Simulation summary

bare Ni(111), ordered monolayer of the thiol C11H25NS (R-SH → RS* + ½ H2, R = 11-aminoundecyl), 3.85 molecules per nm², 1 per cell / BEEF-vdW on rev-vdW-DF2 geometries (remark: not checked against measurements; uncertain by about 0.2 μB) / coating-induced spin moment change of the ferromagnetic slab -0.3 μB per molecule